amorphous In-Zn mixed oxide with a molar In-to-Zn ratio of 1:2, Zn atom (neighbours O at 2.00, 2.01, 2.08, 2.21 and 2.35 Å; H at 1.81 Å; nearest metal Zn at 3.01 Å; 1.81 Å from the defect) at interstitial H (charge 0; as H on metal; nearest metals Zn at 1.8 Å, Zn at 1.8 Å, Zn at 1.9 Å, Zn at 2.8 Å and In at 3.2 Å); HSE06 on r2SCAN geometries (remark: a learned potential made the glass; this form is never the stable one in HSE06); net s spin on the atom (in its PAW sphere): -0.005 electrons; net p spin on the atom (in its PAW sphere): 0.003 electrons; net d spin on the atom (in its PAW sphere): 0.045 electrons